Simulation summary

At the r²SCAN+rVV10 level, the reaction Si-O + CH3OH → Si-OCH3 + H-O of one molecule with one Si-O bond in amorphous HfSiO4 (at one 1.62 Å bond picked for a low transition state, with the attacked Si bonded to 4 O, and the leaving O to 1 Si and 2 Hf at angles of 93° and 171° to the bond) (remark: this method missed its lab check on reaction energies; a learned potential made the glass; other bonds change too; the search is unsure in glasses with a metal; the attacked bond doesn't fully break) shows a reaction Gibbs energy at 25 °C and 1 bar partial pressure of each gas of 0.48 eV, a reaction Gibbs energy at 400 °C and 1 bar partial pressure of each gas of 1.20 eV and a reaction Gibbs energy at 900 °C and 1 bar partial pressure of each gas of 2.12 eV. According to r²SCAN+rVV10, the reaction Si-C + HBr → Si-Br + H-C of one molecule with one Si-C bond in amorphous SiOCN (hydrogen content 11 at.%, cell composition Si40O40N18C10H14) (one 2.03 Å Si–C bond chosen for a low transition state, attacked Si bonded to 1 O, 1 N and 2 C, leaving C bonded to 4 Si at 99°, 115° and 116° to the bond) (remark: this method missed its lab check on reaction energies; the glass is a bond-switching model) has a reaction Gibbs energy at 25 °C and 1 bar partial pressure of each gas of 0.64 eV, a reaction Gibbs energy at 400 °C and 1 bar partial pressure of each gas of 1.25 eV and a reaction Gibbs energy at 900 °C and 1 bar partial pressure of each gas of 2.04 eV. At the r²SCAN+rVV10 level, the reaction Ge-O + CH3OH → Ge-OCH3 + H-O of one molecule with one Ge-O bond in vitreous GeO2 (attack at the Ge of one GeO4 unit, 1.76 Å bond taken as typical, leaving O shared by 2 Ge with a bridging angle of 116°) (remark: this method missed its lab check on reaction energies; a learned potential made the glass) shows a reaction Gibbs energy at 25 °C and 1 bar partial pressure of each gas of 0.79 eV, a reaction Gibbs energy at 400 °C and 1 bar partial pressure of each gas of 1.47 eV and a reaction Gibbs energy at 900 °C and 1 bar partial pressure of each gas of 2.32 eV. At the r²SCAN+rVV10 level, the reaction Hf-O + H2S → Hf-SH + H-O of one molecule with one Hf-O bond in amorphous HfO2 (at one 2.08 Å bond picked for a low transition state and for a low product, with the attacked Hf bonded to 6 O, and the leaving O to 3 Hf at angles of 106° and 147° to the bond) (remark: this method missed its lab check on reaction energies; a learned potential made the glass; other bonds change too; the search is unsure in glasses with a metal; the attacked bond doesn't fully break) shows a reaction Gibbs energy at 25 °C and 1 bar partial pressure of each gas of 0.71 eV, a reaction Gibbs energy at 400 °C and 1 bar partial pressure of each gas of 1.39 eV and a reaction Gibbs energy at 900 °C and 1 bar partial pressure of each gas of 2.25 eV.